Computed values

## orthorhombic Sb2Se3 in Pnma, Ga on Sb's site, site 4c at 0.36 0.25 0.96
r²SCAN+rVV10 with HSE06 band edges results
remark: further charges may be stable
zero-phonon line for hole capture in charge state -2: 1.05 eV
Franck-Condon shift d_FC for capture of a hole by a center of charge -2: 0.54 eV
average phonon energy ⟨ħω⟩ for hole trapping at a defect of charge -2: 12 meV
lower bound on the electron–phonon coupling strength (Huang–Rhys S) for hole capture at defect charge -2: 46.7
classical barrier height E_b for nonradiative h⁺ capture at q = -2: 0.12 eV
vertical emission energy for radiative hole capture by the -2 state: 0.50 eV

## monoclinic hafnium dioxide in P2₁/c, (Al_Hf–Lu_Hf) defect complex
DFT-HSE06 results
remark: the host may rearrange around Al_Hf–Lu_Hf(+1); a lower state of Al_Hf–Lu_Hf(+1) may be missing; shallow levels aren't counted
highest thermodynamically stable charge state: 1 e

## CdBeTe2 in I-42d, (102) surface, ending in Te over Cd2Be2Te2
r²SCAN+rVV10 results
E_surf: 0.5 J/m²

## Y₅PTe₅(001) surface in C2/m, Te-terminated, with Te and Y beneath
r²SCAN+rVV10 results
WF: 5.1 eV

## α-quartz germanium oxide in P3₁21, interstitial Ru (Ruᵢ) diffusion, singly positive, unpaired electrons: 3
DFT-r2SCAN results
[0 0 1] migration barrier: 0.23 eV
activation barrier for 3D migration (upper bound): 0.88 eV

## IrSbTe in P2₁3, small hole polaron
DFT-r2SCAN results
remark: no self-trapped carrier was found
self-trapping energy E_ST: 0.00 eV

## bixbyite indium sesquioxide in Ia3̄, (Mo_In–Sn_In) defect complex
DFT-r2SCAN results
(4+/3+) defect level above the top of the valence band: 0.74 eV
(3+/2+) defect level above the top of the valence band: 1.39 eV

## niobium(IV) oxide(110) surface in I4₁/a, O-terminated, with O and Nb beneath
DFT-r2SCAN results
mean tensile surface stress (τ_11 + τ_22)/2: 0.3 N/m